## vapor-phase conversion of PtH₃F₃ and BH₃ into PtH₄F₂ and BH₂F by exchange of ligands
ωB97X-D3(BJ) results
remark: a species has a lower, rearranged form
r(Pt–F) of the reacting bond in the first reactant: 1.92 Å
MBO(Pt–F) for the reacting bond in the first reactant: 0.74
q(Pt) (Hirshfeld, reactant 1): 0.66 e

## the gas-phase protolysis PtF6 + HCl → PtClF5 + HF
ωB97X-D3(BJ) results
r(Pt–F) of the reacting bond in the first reactant: 1.82 Å
MBO(Pt–F) for the reacting bond in the first reactant: 0.93
q(Pt) (Hirshfeld, reactant 1): 1.05 e
length of the reacting H–Cl bond in the second reactant: 1.28 Å
Mayer's bond order for the reacting hydrogen-chlorine bond in the second-listed reactant: 0.99